First-principles data

monoclinic Ga2O3 (β phase, C2/m) with a substitutional S density of 6.3×10²⁰/cm³ (1.11% of the O lattice sites) (periodic neutral doping, site next to 3 Ga atoms (1 tetrahedral), host r2SCAN lattice, without spin-orbit coupling) was studied in TASK on r2SCAN geometries (remark: not checked against measurements), where its calculated host bandgap before doping equals 4.060 eV.